monoclinic AlGaInN3 (Cm, monoclinic) | PBE | mean electron effective mass: 0.13 m_e
WSe2, sheet | PBEsol (remark: doubtful) | mean electron effective mass: 0.58 m_e
orthorhombic Mg5S3SeTe (Imm2, orthorhombic) | PBEsol | mean electron effective mass: 0.23 m_e
AgCu5I6 (Pm), +1.5% uniaxial strain along [010] | GFN1-xTB (tight binding) | mean electron effective mass: 0.20 m_e
CdBeZn2Se2Te2 (Cmm2) | PBE | mean electron effective mass: 0.11 m_e
GaB4N5 (R3m), +1% biaxial strain in the (10-10) plane | r²SCAN+rVV10 | mean electron effective mass: 0.49 m_e
cubic ordered Ge2.5Si0.5N4 (F-43m, cubic), +0.5% uniaxial strain along [001] | LDA | mean electron effective mass: 0.37 m_e
Mo4SSe7 (P3m1), -0.5% biaxial strain in the (0001) plane | GFN1-xTB (tight binding) (remark: doubtful: it relaxed to a cell whose proportions differ from the given one's by over 8%) | mean electron effective mass: 0.90 m_e
monoclinic B2N4ScY (Cm, monoclinic) | LDA | mean electron effective mass: 0.77 m_e
rhombohedral AlB3Ga2N6 (R3, rhombohedral), at 3 GPa | LDA | mean electron effective mass: 0.39 m_e
PbMgSeTe (P3m1) | LDA | mean electron effective mass: 0.38 m_e
rhombohedral GaInSc2Se6 (R3, rhombohedral) | PBE | mean electron effective mass: 0.43 m_e